crystal & system & method & remark & result \\
\hline
reaction Al(Me-amd)(C2H5)* → Al(C2H5)* + Me-amd* on Al/Cu-terminated η2-CuAl(001) (axes b < c < a) & Me-amd: N,N'-dimethylacetamidinate & harmonic transition-state theory on optB88-vdW//rev-vdW-DF2 & the same calculation in rev-vdW-DF2 missed its lab check on barriers & log10(k$_f$/s⁻¹) at 200 °C 2.3; log10(k$_f$/s⁻¹) at 300 °C 4.4; log10(k$_f$/s⁻¹) at 400 °C 5.8; log10 of the reverse rate coefficient in s⁻¹ per surface site at 300 °C, for unit coverages of the reacting species 7.1 \\
surface step Zn(hfac)* → Zn* + hfac* on Cu(111) & hfac: hexafluoroacetylacetonate & harmonic transition-state theory on rev-vdW-DF2 & this method missed its lab check on barriers; only an estimate, as no saddle converged & log10(k$_f$/s⁻¹) at 200 °C 1.6; log10(k$_f$/s⁻¹) at 300 °C 3.5; log10(k$_f$/s⁻¹) at 400 °C 4.9; log10 of the reverse rate coefficient in s⁻¹ per surface site at 300 °C, for unit coverages of the reacting species 9.8 \\
SiH$_3$SiH$_2$SiH$_2$(ads) → SiH$_2$SiH$_2$(ads) + SiH$_3$(ads) on NiSi(010) (Ni–Si termination, axis order b < a < c) & - & harmonic transition-state theory on rev-vdW-DF2 & this method missed its lab check on barriers; an adsorbate has partly split & log10(k$_f$/s⁻¹) at 200 °C 7.4; log10(k$_f$/s⁻¹) at 300 °C 8.4; log10(k$_f$/s⁻¹) at 400 °C 9.0 \\
the reaction SiH2I2* → SiH2I* + I* on Mo(111) & - & harmonic transition-state theory on r²SCAN+rVV10//rev-vdW-DF2 & the same calculation in rev-vdW-DF2 missed its lab check on barriers; it probably has a faster way to split; the saddle is mainly another motion than the bond's breaking; a reactant or product has no intact minimum; further bonds break past the saddle & log10(k$_f$/s⁻¹) at 200 °C 12.6; log10(k$_f$/s⁻¹) at 300 °C 12.6; log10(k$_f$/s⁻¹) at 400 °C 12.6 \\
the reaction Ni(tmeda)(C2H4)Cl* → Ni(tmeda)Cl* + C2H4* on Al-terminated Ni2Al3(10-11) & tmeda: tetramethylethylenediamine & harmonic transition-state theory on r²SCAN+rVV10//rev-vdW-DF2 & the same calculation in rev-vdW-DF2 missed its lab check on barriers; the saddle has no imaginary mode on a rigid slab & log10(k$_f$/s⁻¹) at 200 °C 12.2; log10(k$_f$/s⁻¹) at 300 °C 12.3; log10(k$_f$/s⁻¹) at 400 °C 12.3; log10 of the reverse rate coefficient in s⁻¹ per surface site at 300 °C, for unit coverages of the reacting species -5.5 \\
the reaction CH3* → CH2* + H* on Al/Sc-terminated Al3Sc(111) precovered with 8.6 CH3 per nm² & 1.16 nm² cell & harmonic transition-state theory on RPBE//rev-vdW-DF2 & - & log10(k$_f$/s⁻¹) at 200 °C 2.4; log10(k$_f$/s⁻¹) at 300 °C 4.3; log10(k$_f$/s⁻¹) at 400 °C 5.6; log10 of the reverse rate coefficient in s⁻¹ per surface site at 300 °C, for unit coverages of the reacting species 1.2 \\
Si$_3$H$_8$* → SiH$_3$SiH$_2$SiH$_2$* + H* on I-precovered, Si-terminated NbSi$_2$(10$\bar{1}$2) (5.2 I/nm²) & slab area 1.53 × 10⁻¹⁴ cm² per cell & harmonic transition-state theory on r²SCAN+rVV10//rev-vdW-DF2 & the same calculation in rev-vdW-DF2 missed its lab check on clean surfaces' barriers; an adsorbed state may be short-lived; the surface itself rearranges; the layer rearranges into a higher form than its reference, and a lower one may exist; no saddle, as the path falls straight to the products & log10(k$_f$/s⁻¹) at 200 °C 11.1; log10(k$_f$/s⁻¹) at 300 °C 11.1; log10(k$_f$/s⁻¹) at 400 °C 11.1 \\
surface decomposition of MoO$_2$I* to MoO$_2$* + I* on the Si termination of Mo$_5$Si$_3$(110) & - & harmonic transition-state theory on RPBE//rev-vdW-DF2 & an earlier saddle may be higher; no saddle, and the path may rise further & log10(k$_f$/s⁻¹) at 200 °C 12.2; log10(k$_f$/s⁻¹) at 300 °C 12.4; log10(k$_f$/s⁻¹) at 400 °C 12.5; log10 of the reverse rate coefficient in s⁻¹ per surface site at 300 °C, for unit coverages of the reacting species 9.7 \\